At the HISS level, BaSrCa4La2Ni2 in I4/mmm shows a density of states within about 0.4 eV of the Fermi level of 0.700 states/eV per atom, a highest zone-centre vibration of the computed cell of 178.1 cm⁻¹ and an energy of mixing from SrCa2LaNi and BaCa2LaNi in the P4/mmm structure of 2.843 meV/atom.
According to r²SCAN, monoclinic Zn<sub>4</sub>AuAg<sub>5</sub> in No. 5 has a density of states within about 0.4 eV of the Fermi level of 0.251 states/eV per atom, a highest zone-centre vibration of the computed cell of 182.3 cm⁻¹ and an energy of mixing from Au3Zn2 and Ag3Zn2 in the Immm structure of -9.529 meV/atom.
According to PBEsol+D3(BJ), trigonal Ga<sub>6</sub>N<sub>2</sub>P<sub>3</sub>As in No. 156 has a density of states within about 0.4 eV of the Fermi level of 0.066 states/eV per atom.
At the r²SCAN level, monoclinic Fe<sub>3</sub>YLa<sub>2</sub>Si<sub>6</sub> in No. 12 (+2.25% shear strain between [100] and [010]) shows a density of states within about 0.4 eV of the Fermi level of 0.702 states/eV per atom, an energy relative to the unstrained cell of 1.745 meV/atom and a shear stress of 1.450 GPa.
According to HSE12s, trigonal AlIn<sub>5</sub>N<sub>3</sub>P<sub>3</sub> in No. 156 (+5.4% shear strain between [0001] and [1-100]) has a density of states within about 0.4 eV of the Fermi level of 0.038 states/eV per atom, an energy relative to the unstrained cell of 6.252 meV/atom and a shear stress of 1.932 GPa.
According to OFR2, tetragonal Zn<sub>3</sub>Zr<sub>2</sub>Ti in No. 123 has a density of states within about 0.4 eV of the Fermi level of 0.605 states/eV per atom.
According to LDA, trigonal W<sub>3</sub>NbS<sub>2</sub>Se<sub>6</sub> in No. 156 has a density of states within about 0.4 eV of the Fermi level of 0.234 states/eV per atom.
According to r²SCAN+SOC, tetragonal MoNbTa in No. 139 has a density of states within about 0.4 eV of the Fermi level of 0.918 states/eV per atom and an energy of mixing from TaMo2 and TaNb2 in the P4/mmm structure of 16.81 meV/atom.
According to r²SCAN-L, Hf8Rh2AgAu in I4/mmm (-3% biaxial strain in the (110) plane, other dimensions held) has a density of states within about 0.4 eV of the Fermi level of 0.566 states/eV per atom, an energy relative to the unstrained cell of 39.33 meV/atom and a mean in-plane stress, positive in tension of -10.82 GPa.
According to LDA, Ni4Sn5Ge3 in P-43m (+0.8% uniaxial strain along [001]) (remark: doubtful) has a density of states within about 0.4 eV of the Fermi level of 0.357 states/eV per atom.
According to r²SCAN, TiSe in P63/mmc has a density of states within about 0.4 eV of the Fermi level of 0.670 states/eV per atom.
According to HSE06, cubic Zr<sub>3</sub>ZnO in No. 221 has a density of states within about 0.4 eV of the Fermi level of 0.756 states/eV per atom and a highest zone-centre vibration of the computed cell of 506.0 cm⁻¹.
At the LDA level, monoclinic Ni<sub>5</sub>Co<sub>3</sub> in No. 10 shows a density of states within about 0.4 eV of the Fermi level of 1.293 states/eV per atom, a spin polarisation near the Fermi level of -60.53 % and a largest spin moment on one atom of 1.652 μB.
According to optB88-vdW, trigonal Pt<sub>4</sub>S<sub>2</sub>Se<sub>5</sub>Te in No. 156 (+1.5% biaxial strain in the (0001) plane) has a density of states within about 0.4 eV of the Fermi level of 0.283 states/eV per atom.
At the PBEsol level, trigonal Ir<sub>6</sub>Co<sub>2</sub>Fe in No. 162 (remark: not the ground state) shows a density of states within about 0.4 eV of the Fermi level of 1.117 states/eV per atom, a spin polarisation near the Fermi level of -8.72 %, a shear modulus (Hill average) of 199.2 GPa, a Young's modulus (Hill average) of 495.6 GPa, a highest zone-centre vibration of the computed cell of 284.4 cm⁻¹ and a largest spin moment on one atom of 2.539 μB.
According to HSE06, cubic In<sub>12</sub>Mn in No. 204 has a density of states within about 0.4 eV of the Fermi level of 0.418 states/eV per atom, a spin polarisation near the Fermi level of -7.41 % and a largest spin moment on one atom of 4.572 μB.
At the AM05 level, orthorhombic VNbN<sub>2</sub> in No. 25 (2 + 2 superlattice) shows a density of states within about 0.4 eV of the Fermi level of 0.211 states/eV per atom.
At the HSE06 level, triclinic BiAu<sub>2</sub>In in No. 1 (remark: doubtful: it relaxed to a cell whose proportions differ from the given one's by over 8%) shows a density of states within about 0.4 eV of the Fermi level of 0.325 states/eV per atom.
At the r²SCAN level, rhombohedral Al<sub>8</sub>Ti<sub>3</sub>Y in No. 160 shows a density of states within about 0.4 eV of the Fermi level of 0.456 states/eV per atom.
At the PBEsol level, cubic Pb<sub>5</sub>Sn<sub>3</sub> in No. 215 shows a density of states within about 0.4 eV of the Fermi level of 0.233 states/eV per atom, a highest zone-centre vibration of the computed cell of 140.5 cm⁻¹ and an energy of mixing from Sn and Pb in the Fd-3m structure of 25.86 meV/atom.
According to BEEF-vdW, CuInTe2 in Cm has a density of states within about 0.4 eV of the Fermi level of 0.185 states/eV per atom.
At the r²SCAN-L level, trigonal TaSi<sub>5</sub>C<sub>4</sub>Ge<sub>2</sub> in No. 156 shows a density of states within about 0.4 eV of the Fermi level of 0.275 states/eV per atom.
According to PBEsol, orthorhombic AlNiPtCo<sub>2</sub>Si in No. 24 (-1% biaxial strain in the (100) plane) has a density of states within about 0.4 eV of the Fermi level of 0.981 states/eV per atom, an energy relative to the unstrained cell of 2.172 meV/atom and a mean in-plane stress, positive in tension of -2.650 GPa.
At the PBEsol level, cubic Zr<sub>6</sub>ZnMgO<sub>2</sub> in No. 225 shows a density of states within about 0.4 eV of the Fermi level of 0.921 states/eV per atom, a shear modulus (Hill average) of 22.85 GPa, a Young's modulus (Hill average) of 64.90 GPa, a highest zone-centre vibration of the computed cell of 509.2 cm⁻¹, a Poisson's ratio (Hill average) of 0.420 and a longitudinal speed of sound in a polycrystal of 5.080 km/s.
According to EV93, TaSnS2Se2 in C2/m has a density of states within about 0.4 eV of the Fermi level of 0.308 states/eV per atom.
According to HSE06, LuWO4 in P2/c (at 15 GPa) (remark: doubtful: the run may have ended in a false, metastable or unconverged electronic or spin state) has a density of states within about 0.4 eV of the Fermi level of 0.220 states/eV per atom.
According to LDA, tetragonal InTi<sub>2</sub>HfC in No. 123 has a density of states within about 0.4 eV of the Fermi level of 0.743 states/eV per atom.
At the PBEsol level, Zr3Rh2Cu in P4/mmm shows a density of states within about 0.4 eV of the Fermi level of 0.846 states/eV per atom and a highest zone-centre vibration of the computed cell of 218.8 cm⁻¹.
At the vdW-DF-cx level, orthorhombic GaZn<sub>2</sub>Au<sub>6</sub>Hf<sub>3</sub> in No. 71 shows a density of states within about 0.4 eV of the Fermi level of 0.333 states/eV per atom.
At the HSE06 level, tetragonal NbCo in No. 123 shows a density of states within about 0.4 eV of the Fermi level of 0.801 states/eV per atom and a highest zone-centre vibration of the computed cell of 280.9 cm⁻¹.
At the r²SCAN level, monoclinic La<sub>6</sub>AsP<sub>3</sub>Se<sub>2</sub> in No. 5 shows a density of states within about 0.4 eV of the Fermi level of 0.334 states/eV per atom.
According to r²SCAN-L, orthorhombic RuMgO<sub>4</sub> in No. 30 (+1.6% biaxial strain in the (001) plane, other dimensions held) has a density of states within about 0.4 eV of the Fermi level of 0.677 states/eV per atom, an energy relative to the unstrained cell of 5.110 meV/atom and a mean in-plane stress, positive in tension of 5.183 GPa.